uncovered (111) face of copper, Si atom (bonded to H and 3 C) of intact adsorbed SiHMe3, 1.14 nm⁻² coverage
functional: RPBE ΔSCF on r²SCAN+rVV10 geometries
remark: not checked against measurements
core-level Si 2p3/2 binding-energy shift (relative to Si bonded to H and 3 C in gaseous SiHMe3, after adding the adsorbate-free surface's work function): -1.03 eV